Computed values

| Formula | Symmetry | System | Functional | Remark | Result |
|---|---|---|---|---|---|
| O vacancy with 2 N in place of 2 O beside it near the interface of amorphous Al2O3 on bixbyite In2O3(001) | - | 0.0 Å into the bixbyite In2O3 from interface 1 | HSE | one site in one model; shallow levels aren't counted; includes a wider rearrangement of the stack | energetically favoured charge state throughout the energy gap of In$_2$O$_3$ in the bixbyite structure 4 e |
| the gas-phase insertion HfCl4 + SiF2 → Hf(SiClF2)Cl3 | - | - | PBE0-D3(BJ) on a saddle from the learned potential OrbMol-v2 | not checked against measurements; DFT didn't confirm this saddle | saddle-point electronic energy relative to the reactant asymptote on the singlet PES (step 2 of 2) -42.4 kJ/mol |
| a-In–Ga–Zn–O with cation ratio In:Ga:Zn = 10:1:1 | - | O atom (bonded to 3 In and 1 Ga; 2.79 Å from the defect) at an O vacancy holding one H (charge -1; as H on metal; the missing O was bonded to 2 In and 1 Ga; nearest metals Ga at 2.0 Å, In at 2.7 Å, In at 3.0 Å, In at 3.1 Å and In at 3.4 Å) | r²SCAN | such values missed their lab check; a learned potential made the glass; it may ionize in a larger cell; metals trap two of the electrons, and in HSE06 such forms are almost never as stable as charge +1; includes a lasting rearrangement of the glass | ¹⁷O quadrupole coupling constant (C_Q) -1.97 MHz; quadrupole asymmetry parameter η 0.68 |
| TaB$_2$ | P6/mmm, no. 191 | Cu$_\text{Ta}$ center | r²SCAN | - | net Bader charge of copper 0.45 e; local magnetic moment on Cu 0.0 Bohr magnetons; V$_{rel}$ -0.4 Å³; minimum Cu-B distance 2.15 Å; minimum Cu-Ta distance 2.63 Å |
| AlN (amorphous) | - | reaction Al-N + H2O → Al-OH + H-N of one molecule with one Al-N bond, at one 1.83 Å bond picked as typical, with the attacked Al bonded to 4 N, and the leaving N to 4 Al at angles of 104°, 108° and 114° to the bond | r2SCAN+rVV10 | this method missed its lab check on reaction energies; a learned potential made the glass; other bonds change too; the search is unsure in glasses with a metal; the molecule falls apart with no barrier; the attacked bond doesn't fully break | reaction free energy ΔG (T = 25 °C, p = 1 bar for each gas) 2.47 eV; reaction free energy ΔG (T = 400 °C, p = 1 bar for each gas) 3.16 eV; reaction free energy ΔG (T = 900 °C, p = 1 bar for each gas) 4.05 eV |
| the aqueous equilibrium [Ga(H2O)6]³⁺ + C5HF6O2⁻ ⇌ [Ga(C5HF6O2)(H2O)4]²⁺ + 2 H2O | - | ligand, in any protonation state: hexafluoroacetylacetonate | ωB97M-V/C-PCM//B3LYP-D4 with no outer waters | the same calculation in ωB97M-V/SMD missed its lab check | log10 of the stability constant at 25 °C 15.3 |
| monoclinic ZrO$_2$(-111), hydroxylated (4.5 bridging OH per nm²) | - | H2O adsorbed on a full inhibitor layer of (dimethylamino)trimethylsilane (bound by SiMe3(NMe2) + H* → SiC3H9* + C2H7N; 3.0 per nm²), 1.33 nm² cell | transition-state theory on ωB97M-V//r2SCAN+rVV10 | r2SCAN+rVV10 missed its lab check on layers' densities and losses | Arrhenius parameter E$_a$ of molecular desorption at 250 °C 0.82 eV; log10 of the rate constant for non-dissociative desorption in s⁻¹ at 150 °C 6.8; log10 of the rate constant for non-dissociative desorption in s⁻¹ at 250 °C 8.7; log10 of the rate constant for non-dissociative desorption in s⁻¹ at 350 °C 9.9; log10 of the rate constant for non-dissociative desorption in s⁻¹ at 450 °C 10.8 |
| Si$_{0.5}$Ge$_{0.5}$(100)-(2×1) surface, each dimer atom capped by one F | - | etch step F(g) → F (on the site's own Ge), with the surface's Ge-F parted (the first reaction of F• near the Ge-Si back bond of (*Si)GeF3; once the site has reacted with 2 F2), at a site where one Ge atom starts bonded to F at 1.70, F at 1.74, F at 1.75, Si at 2.38 Å, 1.22 nm² cell | r2SCAN+rVV10 | not checked against measurements; its electronic state is in doubt; one random arrangement of the alloy | reaction energy referenced to the separated reactants -3.66 eV |
| YCd$_3$ | Cmcm, no. 63 | r2SCAN structure, axes c < a < b | r2SCAN + Boltzmann transport with a constant relaxation time | this method missed its lab check on Hall coefficients for a constant mean free path; the mean Hall coefficient's sign depends on the scattering that is assumed | ordinary Hall coefficient R$_0$ at 295 K in a weak field parallel to a (negative for electron-like carriers) -1.37 ×10⁻¹⁰ m³/C; low-field ordinary Hall constant at 295 K for a field applied along the b direction (positive if hole-like) -1.31 ×10⁻¹⁰ m³/C; initial slope dρ_H/dB of the ordinary Hall resistivity at 295 K for B ∥ c (negative if electron-like) 0.565 ×10⁻¹⁰ m³/C; ordinary Hall effect (OHE) coefficient averaged over orientations at 295 K (weak field, negative for electrons) -0.705 ×10⁻¹⁰ m³/C |
| a-Al$_2$O$_3$ (7.2 OH/nm²) | - | N atom (in C8H25MoN4; bonded to 2 C and Mo; one of 2 alike) of reacted Mo(NMe2)4 (turned into C8H25MoN4 (with H from the slab, on O)), coverage 0.90 per nm² | r2SCAN ΔSCF on r2SCAN+rVV10 geometries | its lab check passed, but had no case like this; one small patch, and a learned potential made the glass; the surface is metastable, as it has a lower form; other products may be lower | binding energy E$_b$ of the nitrogen 1s level with respect to the vacuum level of the surface without adsorbates (calibrated to one measured line) 403.91 eV |
| bare Co(0001) | - | reaction C6H6N* + H2 → aniline + H* at a full inhibitor layer of aniline (bound by aniline → C6H6N* + ½ H2; 2.0 per nm²), 1.47 nm² cell, gas at 10 Pa | transition-state theory on r2SCAN+rVV10 | this method missed its lab check on layers' densities and losses | log10 of the reverse rate constant in s⁻¹ at 250 °C 2.7; E$_a$,des of the gaseous product at 250 °C (Arrhenius) 1.27 eV; log10 of the frequency factor for desorption of the gaseous product in s⁻¹ at 250 °C 18.6; log10 of the first-order rate constant for desorption of the gaseous product in s⁻¹ at 250 °C 6.3; log10 of the reaction probability per surface collision at 250 °C -6.4 |
| SiH$_3$SiHSiH$_3$* on Si-terminated NiSi$_2$(111) | - | - | r2SCAN+rVV10//rev-vdW-DF2 | the same calculation in rev-vdW-DF2 missed its lab check | formation energy referenced to gas-phase SiH$_4$ and H$_2$ -0.90 eV |
| Si2N2O | Cmc21 | interstitial H, charge 0, spin 1/2, about Cs symmetry, nucleus: N with 3 Si at 1.72 to 1.73 Å, 2.55 Å from the atom with the most spin, mean of 2 alike | r2SCAN on HSE06 geometries | this charge is never the stable one | ¹⁴N nuclear quadrupole coupling constant -2.12 MHz; local spin population from Voronoi analysis 0.035 electrons |
| Mg adatom on a free-standing GaSe monolayer containing a single top-layer Se vacancy | - | - | rev-vdW-DF2 on r2SCAN+rVV10 geometries | the same calculation in r2SCAN+rVV10 missed its lab check | −ΔE$_{ads}$ at the most stable site, relative to the free atom 1.48 eV; relative energy of the permeation transition state (reference: isolated atom) 0.06 eV; lowest-energy-site energy with respect to an adatom on the pristine monolayer -1.29 eV; transition-state energy for passing through the sheet, relative to an adatom on the pristine sheet 0.25 eV |
| single Al adatom at a B-type step on Al(111) with In in every other edge site | - | - | GGA-PBEsol | the same calculation in r2SCAN+rVV10 missed its lab check on metal adatoms; the adatom is metastable, as it's lower once it enters or rearranges the surface; the added element's arrangement is assumed | step-foot adsorption energy, E$_{ads}$ = E(slab+atom) − E(slab) − E(atom) -3.420 eV |
| the aqueous equilibrium [Sn(H2O)5]²⁺ + C6H5N3 ⇌ [Sn(C6H5N3)(H2O)3]²⁺ + 2 H2O | - | ligand, in any protonation state: benzotriazole | ωB97M-V/SMD//B3LYP-D4 with 12 explicit outer waters plus a DLPNO-CCSD(T) correction found without them | the same calculation in ωB97M-V/SMD missed its lab check; the method's mean absolute error on like measurements is 2.3 log units | log10 of the stability constant at 25 °C 0.0 |
| isolated neutral Cl–W diatomic system | - | lowest electronic state found, spin-unrestricted | scalar-relativistic LDA | unlike r2SCAN's | net number of unpaired electrons at 0.6 Å 1; net number of unpaired electrons at 0.8 Å 1; net number of unpaired electrons at 1.8 Å 3 |
| bare TiN(100) | - | MoCl5 adsorbed on a full inhibitor layer of 1,3-dimethylimidazol-2-ylidene (bound by IMe → C5H7N2* + ½ H2; 3.4 per nm²), 1.78 nm² cell | rev-vdW-DF2//r2SCAN+rVV10 | not checked against measurements | non-dissociative adsorption energy (negative if bound) -3.77 eV |
| α-cristobalite SiO$_2$ (101) with silanol number α$_{OH}$ = 4.9 nm⁻² (single silanols) | - | Hf atom (in C3H10HfNO2; bonded to 2 O and N, and to 2 O of the surface) of the adsorbed product of the step O-Hf(NEtMe)2(OH)* + H2O → O-Hf(NEtMe)(OH)2* + HNEtMe (earlier: Hf(NEtMe)4 binds at O-H and loses NEtMe as HNEtMe, then H2O replaces the grafted group's NEtMe with OH, releasing HNEtMe), coverage 0.61 per nm² | HSE06 ΔSCF on r2SCAN+rVV10 geometries | not checked against measurements; the product may have lower forms; less sure for a transition metal in a compound | Hf 4f7/2 binding energy minus that of Hf coordinated to 4 N in gas-phase TEMAHf 2.05 eV |
| gas-phase dissociative ionization e⁻ + WOCl4(OMe2) → WOCl3(OMe2)⁺ + Cl + 2 e⁻ | - | - | r2SCAN-D4//ωB97X-D3(BJ) | not checked against measurements | thermodynamic threshold (T = 0 K) 10.20 eV |
| Cr(acac)3/Cu(111) (bare surface) | - | coverage 0.67 per nm², intact | r2SCAN+rVV10 | this method missed its lab check; partly dissociated, with a bond stretched by over 18% | binding energy to the surface (negative if bound) -1.22 eV |
| Ge-I | - | Cr$_\text{Ge}$ center, net spin 2 μB at charge 0 and 3 μB at charge -1 | HISS | may be a broken-symmetry spin state; the carrier changes its orbital on the way; such barriers missed their lab check, and real ones can be far lower | Marcus activation energy for electron capture by the defect in charge state 0 0.41 eV; hole capture barrier from Marcus theory (initial charge state -1) 0.19 eV |
| the gas-phase dissociative electron attachment e⁻ + Hf(MeCp)2Me(OMe) → Hf(MeCp)2Me⁻ + OCH3 | - | - | r2SCAN-D4//ωB97X-D3(BJ) | not checked against measurements | thermodynamic threshold (T = 0 K) 4.23 eV |
| reaction IrH(PF3)4(g) + 5 AlH3(N(CH3)3)(g) → IrAl(s) + 4 AlF3(g) + 5 N(CH3)3(g) + 2 H2(g) + 4 PH3(g) | - | - | ωB97M-V with measured sublimation enthalpies and rev-vdW-DF2's formation energy of the solid | this method missed its lab check | ΔH(298 K) of reaction -8.02 eV |